one H2 molecule on free-standing monolayer 1H-MoS2 with a vacancy of one Mo and three of its S neighbours (cut from the upper face), chemisorbed by r2SCAN+rVV10 (remark: the defect has reconstructed, with an atom moved to another site; one such state, which may not be the lowest) -> height of its centre of mass above the sheet's mid-plane 1.45 Å, lateral distance of its centre of mass from the defect's centre 2.02 Å, acute angle between the molecule's axis and the sheet's normal 86 degrees, Bader charge of the molecule 0.00 e, shortest distance from the molecule's H to the sheet's Mo 2.02 Å, H-H bond length in the molecule 0.789 Å
one O atom on free-standing monolayer h-BN with a four-atom hole (one N and its three neighbours) whose 6 rim atoms are replaced by O by HSE06-D3(BJ) on r2SCAN+rVV10 geometries (remark: barely checked against measurements) -> binding energy (at its deepest site, against the free atom, positive if bound) 1.73 eV, energy relative to ½ O2 (at its deepest site) 0.95 eV, energy relative to an adatom on the pristine sheet (at its deepest site) -0.34 eV
γ-InSe in space group R3m with Ge on 2% of its In sites, N(Ge) = 3.4×10²⁰ cm⁻³, bulk layered crystal, periodic array of neutral dopants, site beside 3 Se and 1 In (in its layer's upper half, along z), at the undoped r2SCAN+rVV10 lattice, site symmetry 3m, no spin-orbit coupling by r2SCAN on r2SCAN+rVV10 geometries (remark: not checked against measurements; another form is close in energy, and other methods may prefer it; its carriers are neither clearly free nor bound) -> shift of the valence band edge on doping (aligned at the host's cores) -0.010 eV, spectral weight kept by the valence band edge 100 %, share of the valence band edge on Ge 0.3 %, spin splitting of the valence band edge (minority minus majority) 0.007 eV
intermediate of the gas-phase silylation Ti(N(CH3)2)4 + SiH2Cl2 → Ti(N(CH3)2)3(SiHCl2) + HN(CH3)2, singlet, whose only reacting bonds are the old Ti-N and the new H-N by ωB97X-D3(BJ) -> H-N distance (bond that the reaction forms) 1.08 Å, H-N Mayer bond order (bond that the reaction forms) 0.71